* Cd₄Te₃S [Cm, no. 8]: PET-OMAD-S (machine-learned potential) cell volume per atom 32 Å³/atom